Q: What does PBEsol give for SrZrCu2 (space group P4/mmm)?
A: The bulk modulus B is 66 GPa.

Task: estimate the PBEsol result for HfZr4Ga (space group P4/mmm).
Answer: bulk modulus B 105 GPa